DFT results

- NiPt2 (P6_3/mmc, #194): r²SCAN ρ 17.55 g/cm3, ΔE vs. competing phases 76 meV per atom, cohesive energy of the solid 5.40 eV per atom, electronic DOS g(E_F) 0.81 per eV per atom